Computed values

Formula & Space group & Functional & Formation energy [eV/atom] \\
\hline
monoclinic La$_{4}$AgAl & P2$_{1}$/m & r²SCAN & -0.23 \\
tetragonal CsBa$_{2}$Cr$_{2}$H$_{11}$ & I4/mmm & r²SCAN & -0.39 \\
SrRu2Ga2B & P4/mmm & r²SCAN & -0.52 \\
Na2TlPuI6 & R3 & r²SCAN+U & -1.33 \\
orthorhombic SrYMn$_{2}$O$_{6}$ & Pmn2$_{1}$ & r²SCAN+U & -2.78 \\
tetragonal RhCu$_{2}$Zn$_{5}$ & I4/mmm & r²SCAN & -0.24 \\
orthorhombic SrMg$_{2}$Au & Cmcm & r²SCAN & -0.50 \\
tetragonal Rh$_{2}$TiSi & I4/mmm & r²SCAN & -0.95 \\
tetragonal CsK$_{2}$Hg$_{2}$Br$_{7}$ & I4/mmm & r²SCAN+rVV10 & -1.26 \\
NaAgSe & P4/nmm & r²SCAN & -0.75 \\
triclinic RbNTeO$_{3}$F$_{4}$ & P$\bar{1}$ & r²SCAN & -1.68 \\
trigonal K$_{2}$LiCrH$_{6}$ & P$\bar{3}$m1 & r²SCAN & -0.34 \\